Computed values

a-In–Ga–Zn–O with cation ratio In:Ga:Zn = 1:3:2, O atom (bonded to 1 In, 1 Ga and 2 Zn; 3.76 Å from the defect) at interstitial H (charge -1; as H on metal; nearest metals Zn at 1.8 Å, In at 1.9 Å, Ga at 2.7 Å, In at 3.2 Å and Ga at 3.2 Å); LAK on r²SCAN geometries (remark: such values missed their lab check; a learned potential made the glass; usually not the lowest form at this charge); NQCC C_Q for ¹⁷O: -3.54 MHz
gaseous Ir(CH2CHCHCH2)Cp, 10 Pa in N2 carrier gas at 100 Pa; unimolecular rate theory on PBE0-D3(BJ) (remark: the same calculation in ωB97M-V missed its lab check on main-group rates; the fastest channel needs a change of spin, so may be far slower); upper-limit log10 k_tot (k_tot in s⁻¹), single-step unimolecular dissociation, all channels, 100 °C: -38.8; upper-limit log10 k_tot (k_tot in s⁻¹), single-step unimolecular dissociation, all channels, 200 °C: -26.9; upper-limit log10 k_tot (k_tot in s⁻¹), single-step unimolecular dissociation, all channels, 300 °C: -19.2; upper-limit log10 k_tot (k_tot in s⁻¹), single-step unimolecular dissociation, all channels, 400 °C: -13.7; T(k_tot,upper = 0.01 s⁻¹) for one-step unimolecular decomposition: 780 °C
H-occupied O vacancy in amorphous Ga-Zn oxide with Ga:Zn = 2:1, H attached to both Zn (1.64 Å) and Ga (1.69 Å), 2.31 Å from the closest O, charge state q = +1; r²SCAN (remark: a learned potential made the glass; this method's wavenumbers just missed their lab check); harmonic ν_max of H: 1680 1/cm; QB(H): -0.45 e
interstitial hydrogen near the interface between amorphous HfO2 and the underlying amorphous InGaZn4O7, on the a-HfO2 side, 0.7 Å from interface 2, bonds: 1 O at charge +1, 1 In and 1 Zn at charge -1; HSE (remark: one site in one model; shallow levels aren't counted); charge state stable throughout the band gap of amorphous InGaZn4O7: 1 e